First-principles data

| formula | space group | system | method | remark | result | expt. |
|---|---|---|---|---|---|---|
| intermetallic ZrPb | Cmcm | - | PBEsol | - | density of states within about 0.2 eV of the Fermi level 0.570 states/eV per atom; mean Fermi velocity 3.190 10⁵ m/s | - |
| MgCd₄S₂Se₃ | R3m | - | MGGAC | - | mean electron effective mass 0.19 electron masses | - |
| intermetallic Sr₂Au₂Bi | Immm | - | HSE06 | - | calculated band gap 0.0 eV | - |
| dititanium monoxide (Ti₂O) | P4₂/mnm | at the lattice parameters of Zr₂O | rMS-RPBEl | - | calculated band gap 0.0 eV | - |
| GaAl₃P₃As | Pm | - | rSCAN | - | calculated smallest direct gap 1.790 eV | - |
| barium platinum silicide BaPt₃Si | P4/nmm | - | SevenNet-0 (machine-learned potential) | without LO-TO splitting | highest zone-center phonon frequency 303 cm⁻¹ | - |
| intermetallic Ce₂PdPt₅Al₄ | Cmmm | at the lattice parameters of Ca₂PdPt₅Al₄ | HSE06 | - | spin polarisation near the Fermi level 3.95 %; largest spin moment on one atom 0.998 μB | - |
| intermetallic NiRu₂Cu₅ | Pmmm | - | PBEsol | - | density of states within about 0.2 eV of the Fermi level 0.909 states/eV per atom | - |
| Ti₂Mo₂CN | Imm2 | (100) plane strained biaxially by -4.5% | WC | - | density of states within about 0.2 eV of the Fermi level 0.752 states/eV per atom | - |
| strontium tungsten fluoride SrWF₆ | Fm3̄m | relaxed from Fm-3m | BEEF-vdW | - | energy relative to the P312 structure -4.81 meV/atom | - |
| bcc Fe | Im-3m | - | r2SCAN | - | density of states within about 0.2 eV of the Fermi level 0.755 states/eV per atom; mean Fermi velocity 4.447 10⁵ m/s; spin polarisation near the Fermi level -67.17 %; shear modulus (Hill average) 66.60 GPa; Young's modulus (Hill average) 178.5 GPa; elastic constant C11 233.4 GPa | shear modulus 81.4 GPa (293 K), Young's modulus 200 GPa (bcc, average), C11 237 GPa (bcc, 250 K) |
| intermetallic Ti₃WRu₃Co | P4mm | - | r2SCAN | - | formation energy -0.5 eV per atom | - |